Computed values

crystal  space group  system  method  result
trigonal Sn₃TaSSe₇  P3m1, no. 156  -  SCAN+rVV10  N(E) within ~0.4 eV of EF 0.207 states/eV per atom
MnPdNi4  F-43m  spins up-up-down-down  r2SCAN meta-GGA  N(E) within ~0.4 eV of EF 1.195 states/eV per atom; max. atomic spin moment ms 4.089 μB